{"formula": "cassiterite (SnO2)", "case": "molybdenum replacing tin, charge +2, atom: Sn with 6 O at 2.02 to 2.18 Å, 3.2 Å from the defect", "xc": "r2SCAN meta-GGA", "Bader charge of Sn (ground state) [e]": 2.57, "change in the Bader charge of Sn (from the perfect crystal) [e]": -0.01}